formula, symmetry, case, lab value, method, remark, result
TaV4WC6, P-6, -1.6% biaxial strain in the (0001) plane, -, r2SCAN meta-GGA, -, average DOS within approximately ±0.4 eV of the Fermi level 0.810 states/eV per atom; strain-induced change in total energy 10.41 meV per atom; direction-averaged in-plane stress σip (positive for tension) -10.48 GPa
YCuTe2, P3m1, +1.2% biaxial strain in the (10-10) plane, -, DFT (PBEsol), -, min. optical phonon freq. at Γ (imag. as negative) 68.49 1/cm
Ge₂Si₃, "R3̄m, rhombohedral", "+4.5% (112̄0) biaxial strain, out-of-plane dimension fixed", -, DFT (PBE), -, average nearest-neighbor distance 2.466 angstrom; distance from silicon to the closest atom in its first coordination shell 2.446 angstrom; distance from Si to its farthest first-shell neighbor 2.523 angstrom
NiCu₃, "R3̄m, rhombohedral", -, -, r2SCAN meta-GGA, doubtful: it includes the strain energy of another functional's geometry, ΔEf 0.02 eV/atom
In₅PAs₄, "Cm, monoclinic", -3% (001) biaxial strain, -, GFN1-xTB (tight binding), -, strain-induced change in total energy 9.840 meV per atom; direction-averaged in-plane stress σip (positive for tension) -1.895 GPa
CoPt, "Pm3̄m, cubic", -, "CoPt (CuAuI type, P4/mmm): ordered moment 1.6 μB (for Co, atomically ordered)", DFT (PBEsol), -, average DOS within approximately ±0.2 eV of the Fermi level 1.659 states/eV per atom; largest on-site spin moment 1.989 μ_B
WVO₄, "P2₁/c, monoclinic", moments aligned ferromagnetically, -, DFT (PBE), -, net magnetization 0.38 μB/atom
GaAlO3, R3m, -, -, DFT (PBEsol), -, unit-cell edge length a 3.087 angstrom; lattice constant c 35.27 angstrom; density 4.953 g cm⁻³; average nearest-neighbor distance 1.902 angstrom